[PBEsol] Al2 As1 P3 Sb2 (space group P3m1, no. 156): density = 3.868 g/cm^3, average nearest-neighbor distance = 2.480 Å, lattice constant a = 3.887 Å, c lattice constant = 15.27 Å, mean distance between the antimony site and the 4 closest atoms = 2.727 Å
[PBEsol] Ge3 Hf1 O8 (space group Immm, no. 71): density = 7.094 g/cm^3, average nearest-neighbor distance = 1.911 Å, lattice constant a = 5.964 Å, unit-cell edge length b = 6.345 Å, c lattice constant = 6.487 Å, mean Ge–neighbor distance (6 nearest neighbors) = 1.921 Å
[PBEsol] zinc-blende AlAs (space group F-43m), -0.75% biaxial strain in the (001) plane: density = 3.734 g/cm^3, average nearest-neighbor distance = 2.451 Å, smallest first-neighbour distance of aluminum = 2.451 Å, distance from Al to its farthest first-shell neighbor = 2.451 Å, lattice strain Δd/d_0 of the (001) planes = 0.746 % [lab value: unstrained AlAs (zincblende, F-43m): density = 3.76 g/cm³ (calculated from lattice parameter)]
[PBEsol] C15 CaIr2 (space group Fd-3m): density = 13.42 g/cm^3, average nearest-neighbor distance = 2.801 Å, lattice constant a = 7.491 Å, mean distance between the calcium site and the 16 closest atoms = 3.140 Å [lab value: a = 7.545 Å (C15)]
[PBEsol] La1 Ni2 Si2 (space group I4/mmm, no. 139): density = 6.538 g/cm^3, average nearest-neighbor distance = 2.487 Å, lattice constant a = 4.071 Å, c lattice constant = 9.577 Å, mean distance between the nickel site and the 4 closest atoms = 2.322 Å [lab value: a = 4.111, c = 9.69 Å (BaAl4 type)]
[PBEsol] Ge4 Ti2 W1 Zr1 (space group I-4m2, no. 119): density = 7.894 g/cm^3, average nearest-neighbor distance = 2.557 Å, lattice constant a = 5.188 Å, c lattice constant = 10.34 Å, mean distance between the germanium site and the 6 closest atoms = 2.591 Å
[PBEsol] N4 Ta1 Ti2 Zr1 (space group P4mm, no. 99): density = 8.550 g/cm^3, average nearest-neighbor distance = 2.102 Å, lattice constant a = 3.079 Å, c lattice constant = 8.685 Å, mean distance between the tantalum site and the 6 closest atoms = 2.185 Å
[r2SCAN] AlIn3 (space group I4/mmm): density = 6.420 g/cm^3, average nearest-neighbor distance = 3.183 Å, lattice constant a = 4.781 Å, c lattice constant = 8.406 Å, mean In–neighbor distance (12 nearest neighbors) = 3.249 Å, mean Al–neighbor distance (12 nearest neighbors) = 3.249 Å
[r2SCAN] Al1 Cu3 La2 O6 (space group C2/m, no. 12): density = 5.490 g/cm^3, average nearest-neighbor distance = 1.930 Å, lattice constant a = 6.041 Å, unit-cell edge length b = 10.54 Å, c lattice constant = 5.995 Å, lattice angle β of the conventional cell = 110.3 degrees
[PBEsol] Ge1 O4 Ti1 (space group Cmmm, no. 65): density = 5.165 g/cm^3, average nearest-neighbor distance = 1.910 Å, lattice constant a = 6.394 Å, unit-cell edge length b = 6.420 Å, c lattice constant = 2.890 Å, mean distance between the titanium site and the 6 closest atoms = 1.945 Å
[PBEsol] hcp zinc: density = 7.562 g/cm^3, average nearest-neighbor distance = 2.582 Å, lattice constant a = 2.582 Å, c lattice constant = 4.974 Å, mean distance between the zinc site and the 12 closest atoms = 2.741 Å [lab value: density = 7.14 g/cm³ (hcp, 293 K), a = 2.665, c = 4.947 Å (293 K)]
[PBEsol] half-Heusler MgNiSb (space group F-43m): density = 6.264 g/cm^3, average nearest-neighbor distance = 2.603 Å, lattice constant a = 6.010 Å, mean distance between the nickel site and the 8 closest atoms = 2.603 Å [lab value: a = 6.048 Å (cubic fluorite-like)]